{"compound": "amorphous phase of MgSiO3", "system": "reaction Mg-O + H2 → Mg-H + H-O of one molecule with one Mg-O bond, single representative site, r(Mg–O) = 1.99 Å, 5 O on the attacked Mg, 1 Si + 2 Mg on the leaving O, angles to the bond 121°/145°", "method": "r²SCAN+rVV10", "remark": "barely checked against measurements; a learned potential made the glass; other bonds change too; probably about 0.2 eV too low, to judge by coupled cluster on molecules; the search is unsure in glasses with a metal; the attacked bond doesn't fully break; a higher saddle may lie on the way", "relative TS energy ΔE_TS (w.r.t. the gas-phase reactant and guest-free glass) [eV]": 2.00, "transition-state energy above the molecule's lowest state beside the bond [eV]": 1.79}
{"compound": "reaction Rh(acac)(cod)* + O* → Rh(cyclo[CH2CH2CHCHCH2CHCHCH])(acac)* + OH* on Rh(211) precovered with 7.9 O per nm²", "system": "1.78 nm² cell, acac: acetylacetonate, cod: 1,5-cyclooctadiene", "method": "r²SCAN+rVV10//rev-vdW-DF2", "remark": "the same calculation in rev-vdW-DF2 missed its lab check on clean surfaces' barriers; the layer rearranges into a higher form than its reference, and a lower one may exist; the clean surface was searched harder than the layer; the slab's lower magnetic state isn't used; it binds differently on the clean surface; the clean surface's cell may differ in width", "transition-state energy relative to that on the clean surface, both referenced to the gas phase [eV]": 3.30}
{"compound": "Br adsorbed on free-standing single-layer 2H-MoTe2", "method": "HSE06", "remark": "such sites, shapes and spins missed their lab check", "elevation of the bromine atom above the sheet's outer plane of atoms with charge 0 [Å]": 2.63, "Bader charge of the Br atom in charge state 0 [e]": -0.43, "net spin polarization N_↑ − N_↓ in the -1 charge state [Bohr magnetons]": 0.0, "shortest Br–Te bond length, charge state -1 [Å]": 3.34, "elevation of the bromine atom above the sheet's outer plane of atoms with charge -1 [Å]": 2.66, "Bader charge of the Br atom in charge state -1 [e]": -0.71}
{"compound": "pristine α-Al2O3(1-102)", "system": "C atom (bonded to 3 H and Si; one of 3 alike) of intact adsorbed SiMe3Cl, surface concentration Γ = 0.82 nm⁻²", "method": "PBEsol ΔSCF on r²SCAN+rVV10 geometries", "remark": "not checked against measurements; at best metastable, as a reacted form is lower", "C 1s CLS (ref.: C bonded to 3 H and 1 Si in gas-phase TMSCl) [eV]": -0.41}
{"compound": "aqueous conversion of [Ru(C3H2O4)2(OH)(H2O)]²⁻ (octahedral, doublet, ligand bound by 4 carboxyl O) to [Ru(C3H2O4)2(OH)(H2O)2]²⁻ (octahedral, doublet, ligand bound by 3 carboxyl O)", "system": "balanced by liquid water; ligand, in any protonation state: malonate", "method": "LC-ωPBE-D3(BJ)/SMD//B3LYP-D4 with no outer waters", "remark": "not checked against measurements", "Gibbs energy change under standard-state conditions at 25 °C [kJ/mol]": 30.0}
{"compound": "amorphous Hf0.5Zr0.5O2 on amorphous SiO2", "system": "O atom (bonded to 1 Zr at 1.90 Å and 1 Hf at 1.96 Å with an angle of 155°; 3.6 Å from the defect's centre; 1.3 Å into the amorphous Hf0.5Zr0.5O2 from the interface) at an O vacancy (charge 0; 2.7 Å into the amorphous Hf0.5Zr0.5O2 from the interface) in a stack", "method": "HSE06 ΔSCF", "remark": "atoms' shifts narrowly missed their lab check; one small model of the interface", "E_B − ⟨E_B⟩ for O 1s (average taken inside the amorphous Hf0.5Zr0.5O2 without the defect) [eV]": -0.26}
{"compound": "MgZnO2", "space_group": "Pmc21", "system": "La on Mg's site, an ordered alloy", "method": "HSE06", "remark": "a further charge may be stable; this method missed its lab check", "upper limit of the stable charge-state range [e]": 1, "lowest stable charge state q [e]": 0.00}
{"compound": "gas-phase reaction B(CH3)3 + CH3CH2OH → B(CH3)2(OCH2CH3) + CH4", "method": "transition-state theory with Eckart tunneling on ωB97M-V//ωB97X-D3(BJ)", "remark": "this method missed its lab check on rates", "log10(k_∞/k_coll) at 100 °C": -16.7, "log10(k_∞/k_coll) at 200 °C": -14.5, "log10(k_∞/k_coll) at 300 °C": -13.0, "log10(k_∞/k_coll) at 400 °C": -11.9}
{"compound": "rutile SnO2", "space_group": "P42/mnm", "system": "Hg on Sn's site, charge -1, spin 1/2, about C2h symmetry, nucleus: Sn with 6 O at 2.05 to 2.07 Å, 6.73 Å from the atom with the most spin, mean of 2 alike", "method": "HSE06", "Voronoi atomic spin population ρ [electrons]": 0.001, "spin-up minus spin-down p occupation in the atom's PAW sphere [electrons]": 0.001, "atomic d spin population ρ_d (PAW sphere) [electrons]": 0.001}
{"compound": "NH2NH(ads) on Mo(321) precovered with cyclopentadienyl (Cp) groups at 2.4 per nm²", "system": "lateral cell area: 1.67 nm²", "method": "rev-vdW-DF2", "remark": "the layer has a lower arrangement that the search missed", "minimum adsorbate–surface N–Mo distance [Å]": 2.14, "longest intra-adsorbate N-H bond length [Å]": 1.03, "nitrogen–nitrogen bond length in the adsorbate [Å]": 1.45}
{"compound": "InAs(110) at zero adsorbate coverage", "system": "etch step (*As)2(*AsF)InF → the surface without it + InF(g) (InF leaving; once the site has reacted with 1 F2), A = 1.57 nm² per surface cell", "method": "RPBE//r²SCAN+rVV10", "remark": "not checked against measurements", "E_rxn to the isolated products [eV]": 1.15, "ΔE_des of the gaseous product [eV]": 0.88}
{"compound": "monoclinic HfO2(-111) ALD starting surface with 2.3 terminal hydroxyls and 2.3 bridging hydroxyls (OH) per nm²", "system": "reaction O-H* + MoCl5 → O-MoCl4* + HCl (first ligand exchange), lateral cell area of 1.31 nm²", "method": "rev-vdW-DF2//r²SCAN+rVV10", "remark": "r2SCAN+rVV10 missed its lab check on barriers; a higher saddle may lie on the way; a lower path may exist", "TS energy vs. separated reactants [eV]": -1.32, "reverse reaction barrier relative to the adsorbed product state [eV]": 1.11}
{"compound": "alpha-TeO2", "space_group": "P41212", "system": "Ir_{Te} defect, under the most favourable growth conditions for the dopant, Δμ_Ir = -0.66 eV and Δμ_Te = -0.97 eV relative to the elemental phases", "method": "r²SCAN with HSE06 band edges", "remark": "an unsure finite-size correction; not checked against measurements", "formation energy at the VBM for charge state -5 [eV]": 17.46}
{"compound": "Si", "space_group": "Fd-3m", "system": "Cl interstitial at the vacancy-type Frank partial, Burgers vector 1/3⟨111⟩, line along ⟨110⟩, fault plane (111), core structure: 5/7 ring, with every atom fourfold, one defect per 15.4 Å of line", "method": "r²SCAN", "remark": "this method missed its lab check", "defect–dislocation binding energy for q = +1, positive for attraction [eV]": 2.23, "defect–dislocation binding energy for q = 0, positive for attraction [eV]": 2.51}
{"compound": "Si-terminated NiSi2(111)/Si-terminated 3C-SiC(111) coincidence interface with Cl on the Ni site", "system": "substituting on the most compressed Ni site, one solute atom per 1.13 nm², matched at 9:13 surface cells, rotated by 13.9°, SiC strained by 2.9% and 2.9%", "method": "r²SCAN", "remark": "not checked against measurements; an idealized interface, with no sites tried inside the SiC; the solute relaxes over 1 Å off that site", "energy of the segregated solute minus that of the solute on a substitutional site in bulk NiSi2 [eV]": -1.61}
{"compound": "TiSi", "space_group": "Pnma", "system": "Cu diffusing by the vacancy mechanism, substituting for Si, with an Si vacancy partner, cell setting b < c < a", "method": "optB86b-vdW on r²SCAN geometries", "remark": "the same calculation in r2SCAN missed its lab check; an upper bound", "activation energy for diffusion with a frozen-in vacancy concentration [eV]": 2.80}
{"compound": "bixbyite Y2O3", "system": "Ge_{Y}-O_{i} pair, charge +2, spin 1/2, on the Y site with 6 O at a mean 2.28 Å, about C1 symmetry, nucleus: O with 1 O at 1.44 Å and 3 Y at 2.25 to 2.39 Å, 3.45 Å from the atom with the most spin", "method": "HSE06", "a_iso(¹⁷O) [MHz]": -1.15, "¹⁷O anisotropic hfi parameter (A∥ − a)/2 [MHz]": -3.91, "C_Q(¹⁷O) [MHz]": -18.8, "asymmetry parameter η": 0.03, "Voronoi atomic spin population ρ [electrons]": 0.015, "spin-up minus spin-down p occupation in the atom's PAW sphere [electrons]": 0.012}
{"compound": "model 3 of an O vacancy near the interface of SiO2 on polar 4H-SiC faces", "system": "0.7 Å into the amorphous SiO2 from interface 1, the Si face, (0001), of 4H-SiC against SiO2, total charge 0, reaction: among the atoms of Si-Si + H2, a step that breaks H-H and forms Si-H and Si-H", "method": "RPBE + transition-state theory with a kT/h prefactor", "remark": "one path at one site in one model; a more direct path may be much lower; not checked against measurements", "log10 k_f (k_f in s⁻¹, ZPE-corrected) at 125 °C": -5.8, "log10 k_f (k_f in s⁻¹, ZPE-corrected) at 400 °C": 2.1, "log10 of the backward rate constant in s⁻¹, including ZPE correction, at 125 °C": -22.3, "log10 of the backward rate constant in s⁻¹, including ZPE correction, at 400 °C": -7.7}
{"compound": "the aqueous cleavage of the Hf-O bond of Hf(OH)3-OHf(OH)3 (a cluster model of HfO2) by HF", "system": "no further explicit waters, etchant at 1 mol/L, a path on which the metal first binds the new group", "method": "LC-ωPBE-D3(BJ)/SMD//B3LYP-D4", "remark": "this method missed its lab check; the change with temperature is unreliable; the metal has fewer neighbors than in many solids, so may react far more easily than its film; the metal may hold too few waters; ωB97M-V's barriers on metals are below measured ones; forms with a further bridge, which can be much lower, were left out", "base-10 logarithm of the per-bond Eyring rate in s⁻¹ at 80 °C and an etchant concentration of 1 mol L⁻¹": 3.2}
{"compound": "Si0.5Ge0.5(100)-(2×1), with one Cl on each dimer atom", "system": "surface Cl atom (bonded to Ge, and to Ga of the adsorbate; 0.1 Å above the adsorbate-free surface's top heavy atom) beside reacted GaEt3 (split into C4H10ClGa (with Cl from the slab, on Cl) and C2H5 (on Ge)), coverage 0.82 per nm²", "method": "r²SCAN ΔSCF on r²SCAN+rVV10 geometries", "remark": "its lab check passed, but had no case like this; one random arrangement of the alloy; other products may be lower", "Cl 2p3/2 BE (vs. E_vac of the adsorbate-free surface, one-point calibration to experiment) [eV]": 204.78}
{"compound": "RuSi", "space_group": "Pm-3m", "system": "[221] tensile deformation with full transverse and shear relaxation", "method": "r²SCAN", "remark": "not checked against measurements; approximate; only a few wavevectors were tested", "σ_true at first loss of stability (by phonon softening) [GPa]": 14.9, "nominal tensile strain at the onset of instability [%]": 7.4}
{"compound": "substrate-free Hf0.5Zr0.5O2 film 6 cation layers thick, cut parallel to the (-111) plane of the monoclinic P21/c crystal", "system": "Hf and Zr in alternating planes, unpassivated surfaces, 1 Mg replacing Hf and 1 O vacancy per 44-Å² cell, dopants centrally placed", "method": "r²SCAN+rVV10", "remark": "not checked against measurements", "mean effective coordination number (ECoN) of Mg": 5.8, "average bond length around magnesium [Å]": 2.126, "mean QTAIM charge of Mg [e]": 1.70, "smallest separation between magnesium and a vacant oxygen site [Å]": 2.21, "average change in bond vectors far from the dopants [Å]": 0.04}
{"compound": "amorphous In-Zn-O with In:Zn = 1:3", "system": "O atom (neighbours Zn at 1.98 Å (which has 4 O), Zn at 1.98 Å (4 O), In at 2.07 Å (5 O), Zn at 2.14 Å (5 O)), defect-free, melt-quenched sample 4, broadened by 1 eV, energy scale aligned to the experimental peak of ZnO", "method": "r²SCAN with a full core hole", "remark": "not checked against measurements; a learned potential made the glass", "O K-edge absorption cross section at the 1st of 2 peaks [Mb]": 0.99, "X-ray absorption cross-section σ at the 2nd of 2 O K-edge peaks [Mb]": 0.85}
{"compound": "P-4m2 phase of GaAlAs2 with beryllium substituted for 3.12% of its gallium atoms (3.4×10²⁰ dopants per cm³)", "system": "chemically ordered alloy, periodic neutral impurities, r2SCAN lattice of the undoped host, spin-orbit coupling neglected", "method": "LAK on r²SCAN geometries", "remark": "not checked against measurements", "valence band maximum relative to the Fermi level in the undoped crystal with the same hole density and a uniform neutralising background [eV]": 0.120}
{"compound": "gas-phase ligand-exchange reaction AlH(C2H5)2 + SiH4 → AlH2(C2H5) + SiH3CH2CH3", "method": "r²SCAN-D4//ωB97X-D3(BJ)", "remark": "not checked against measurements", "ΔH‡ (298 K, singlet path, vs. separated reactants) [kJ/mol]": 70.3}
{"compound": "the aqueous cleavage of the Si-N bond of Si(NH2)2(OH)-NHSiH3 (a cluster model of silicon nitride) by H3PO4", "system": "1 further explicit water, etchant at 1 mol/L, associative path", "method": "LC-ωPBE-D3(BJ)/SMD//B3LYP-D4", "remark": "this method missed its lab check; the change with temperature is unreliable; probably overstates the barrier, as another protonated group would leave first; ωB97M-V's Si-N barriers are far below those from measured etch rates", "base-10 logarithm of the per-bond Eyring rate in s⁻¹ at 80 °C and an etchant concentration of 1 mol L⁻¹": 7.3, "base-10 logarithm of the per-bond Eyring rate in s⁻¹ at 160 °C and an etchant concentration of 1 mol L⁻¹": 8.3}
{"compound": "wurtzite AlN", "space_group": "P63mc", "system": "Ge_{Al}-Zn_{Al} pair, charge 0, atom: Zn with 4 N at 2.00 to 2.06 Å, part of the defect", "method": "r²SCAN", "QTAIM atomic charge of Zn in the ground state [e]": 1.08}
{"compound": "4H-SiC", "system": "B_{Si}-Cl_{C} pair, 4H polytype, charge +2, on the Si site with 4 C at 1.88 to 1.89 Å and the C site with 4 Si at 1.88 to 1.90 Å, atom: Cl with 3 Si at 2.24 to 2.25 Å and 1 B at 2.37 Å, part of the defect", "method": "HSE06 ΔSCF on r²SCAN geometries", "remark": "such values missed their lab check, which had only other elements", "Cl 2p BE shift referenced to the chlorine-on-carbon defect with charge +3 [eV]": -0.70}
{"compound": "AlN(0001) covered with H", "system": "neutral P atom on N's site, H atop 3 of 4 outermost atoms, 1.00 nm² lateral cell", "method": "r²SCAN+rVV10", "remark": "this method missed its lab check", "segregation energy from the sixth atomic layer to the fourth atomic layer (negative if favourable) [eV]": -0.53}
{"compound": "baddeleyite (ZrO2)", "system": "H_{O} defect, threefold-coordinated O site, -1 charge state, free-carrier scattering neglected, defect concentration 1×10²⁰ cm⁻³", "method": "HSE06 (partly with r²SCAN force constants) + T-matrix and Boltzmann transport", "remark": "the same calculation in r2SCAN missed its lab check on dopants that give free carriers; the defect's scattering is probably a little low; the change in the bonds probably reaches beyond the atoms calculated; the host's anharmonic force constants fit less well than usual", "average rate of phonon scattering by defects at 1.5 THz from bond-stiffness changes alone [ns⁻¹]": 2.7, "average rate of phonon scattering by defects at 2 THz from bond-stiffness changes alone [ns⁻¹]": 12, "average rate of phonon scattering by defects at 3 THz from bond-stiffness changes alone [ns⁻¹]": 86, "average rate of phonon scattering by defects at 4 THz from bond-stiffness changes alone [ns⁻¹]": 98, "average rate of phonon scattering by defects at 6 THz from bond-stiffness changes alone [ns⁻¹]": 100, "average rate of phonon scattering by defects at 8 THz from bond-stiffness changes alone [ns⁻¹]": 120}
{"compound": "hexagonal La2O3", "space_group": "P-3m1", "system": "N_{O} defect, spin magnetic moments of 1 and 0 μB in charge states +6 and +5, respectively, metastable in charge state +5", "method": "DD-r²SCAN", "remark": "it has rearranged away from the named sites; one charge is never the lowest (negative U); an unsure charge correction; the host also self-traps holes; such values missed their lab check", "vertical valence-band-to-defect transition energy, initial charge +6 [eV]": 2.61}
{"compound": "Cl at the Ag Σ11 (113) symmetric tilt GB with [1-10] tilt axis (fcc)", "system": "A = 0.70 nm² per solute", "method": "r²SCAN", "remark": "only its sign was checked against measurements", "Rice-Wang embrittlement energy per solute atom, signed negative for embrittlers and positive for cohesion enhancers, solute not redistributed after cleavage [eV]": -1.65, "solute-induced change in work of separation, without solute migration to a more stable surface site [J m⁻²]": -0.38}